With harmonic transition-state theory on r2SCAN+rVV10//rev-vdW-DF2, we obtain for CH2CCHC(CH2)OH(a) → CH2CCHC(CH2)O(a) + H(a) on the Mo(111) facet (remark: the same calculation in rev-vdW-DF2 missed its lab check on barriers) a log10 of the forward rate constant in s⁻¹ (200 °C) of 12.9, a log10 of the forward rate constant in s⁻¹ (300 °C) of 13.0, a log10 of the forward rate constant in s⁻¹ (400 °C) of 13.0, a log10 of the backward rate constant in s⁻¹ (300 °C, per site at unit coverages) of -0.3 and a log10 of the reaction probability per collision from the gas (300 °C) of 0.0. Calculations on the reaction Ru(CH3)Cl3* + H* → RuCl3* + CH4* on the Ru(0001) surface with harmonic transition-state theory on rev-vdW-DF2 (remark: this method missed its lab check on barriers; the saddle is only one stage's, and another may be higher; DFT didn't follow the whole path) yield a log10 of the forward rate constant in s⁻¹ (200 °C, per site at unit coverages) of 5.9, a log10 of the forward rate constant in s⁻¹ (300 °C, per site at unit coverages) of 7.2, a log10 of the forward rate constant in s⁻¹ (400 °C, per site at unit coverages) of 8.2 and a log10 of the backward rate constant in s⁻¹ (300 °C, per site at unit coverages) of 9.0. With harmonic transition-state theory on rev-vdW-DF2, we obtain for the reaction H2O* + Cl* → HCl* + OH* on Si-terminated C54-TiSi2(111) (remark: this method missed its lab check on barriers) a log10 of the forward rate constant in s⁻¹ (200 °C, per site at unit coverages) of 9.6, a log10 of the forward rate constant in s⁻¹ (300 °C, per site at unit coverages) of 10.0, a log10 of the forward rate constant in s⁻¹ (400 °C, per site at unit coverages) of 10.3 and a log10 of the backward rate constant in s⁻¹ (300 °C, per site at unit coverages) of 11.2. Calculations on C–H bond cleavage of C5H6* to C5H5* and H* over Si-terminated NiSi2(111) with harmonic transition-state theory on optB88-vdW//rev-vdW-DF2 (remark: the same calculation in rev-vdW-DF2 missed its lab check on barriers) yield a log10 of the forward rate constant in s⁻¹ (200 °C) of 2.3, a log10 of the forward rate constant in s⁻¹ (300 °C) of 4.4, a log10 of the forward rate constant in s⁻¹ (400 °C) of 5.9, a log10 of the backward rate constant in s⁻¹ (300 °C, per site at unit coverages) of 4.6 and a log10 of the reaction probability per collision from the gas (300 °C) of -1.5. Calculations on CHCHCHCCHC(a) → CCHCHCCHC(a) + H(a) on the Rh(111) facet with harmonic transition-state theory on rev-vdW-DF2 (remark: this method missed its lab check on barriers) yield a log10 of the forward rate constant in s⁻¹ (200 °C) of 10.7, a log10 of the forward rate constant in s⁻¹ (300 °C) of 11.1, a log10 of the forward rate constant in s⁻¹ (400 °C) of 11.5 and a log10 of the backward rate constant in s⁻¹ (300 °C, per site at unit coverages) of 8.0. Calculations on the reaction CH3CHOH* → CH2CHOH* + H* on Ir(111) with harmonic transition-state theory on rev-vdW-DF2 (remark: this method missed its lab check on barriers) yield a log10 of the forward rate constant in s⁻¹ (200 °C) of 7.8, a log10 of the forward rate constant in s⁻¹ (300 °C) of 8.6, a log10 of the forward rate constant in s⁻¹ (400 °C) of 9.2 and a log10 of the backward rate constant in s⁻¹ (300 °C, per site at unit coverages) of 6.2. Calculations on the transformation of surface-bound Ta(NH3)I2 into surface-bound Ta(NH2)(HI)I on the nitrogen-terminated (10-11) face of epsilon-TaN with harmonic transition-state theory on rev-vdW-DF2 (remark: this method missed its lab check on barriers; the barrier may be far too high, as the path may not begin at the reactant's lowest pose; only an estimate, as no saddle converged) yield a log10 of the forward rate constant in s⁻¹ (200 °C) of -7.2, a log10 of the forward rate constant in s⁻¹ (300 °C) of -3.9, a log10 of the forward rate constant in s⁻¹ (400 °C) of -1.5 and a log10 of the backward rate constant in s⁻¹ (300 °C) of 7.3. Calculations on CH3N_ads → CH3_ads + N_ads on silicon-terminated tetragonal MoSi2(112) with harmonic transition-state theory on rev-vdW-DF2 (remark: this method missed its lab check on barriers) yield a log10 of the forward rate constant in s⁻¹ (200 °C) of -6.3, a log10 of the forward rate constant in s⁻¹ (300 °C) of -2.7 and a log10 of the forward rate constant in s⁻¹ (400 °C) of -0.1.